Computed values

CsTlPb2F6 in R3; SevenNet-0 (machine-learned potential); softest optical mode frequency at q = 0 (negative if unstable) 35.89 cm-1
aluminum orthoarsenate in I4̄, keeping the AlPO₄ lattice; DFT (PBE); average nearest-neighbour interatomic distance 1.715 Å; average distance from the As site to its 4 nearest neighbors 1.705 Å